Computed values

Task: estimate the DFT (r2SCAN) result for lithium titanium silicate (Li2TiSiO5) [P-1, #2].
Answer: atomic volume 10.7 Å3/atom

Q: What does DFT-PBE give for B2 PdBe [Pm-3m, #221]?
A: The theoretical Eg is 0.00 eV.

Task: estimate the DFT (r2SCAN) result for NdZn3As3 [P63/mmc] (remark: 4f levels left out).
Answer: theoretical Eg 0.16 eV

Task: estimate the DFT (r2SCAN) result for Si3O4F4 [P212121].
Answer: calculated density 2.29 g/cm3, ΔE vs. competing phases 15 meV/atom and cohesive energy 5.81 eV atom⁻¹

Task: estimate the r2SCAN+U result for K2NiF4-type K2FeF4.
Answer: formation energy per atom -2.84 eV atom⁻¹

Q: What does DFT (r2SCAN) give for CuNi(OH)2F2 [Fdd2, #43]?
A: The largest site-resolved magnetic moment is 1.68 μ_B, the magnetic polarization J is 0.00 T and the lowest energy among non-FM spin configurations, referenced to FM is -29 meV per magnetic atom.

Task: estimate the hybrid DFT (HSE06) result for KBiCdO4 [P2_1/m, #11].
Answer: theoretical lowest direct bandgap 2.25 eV

Q: What does r2SCAN+U give for Ag2TiF7 [P2_1, #4]?
A: The calculated density is 4.72 g/cm3.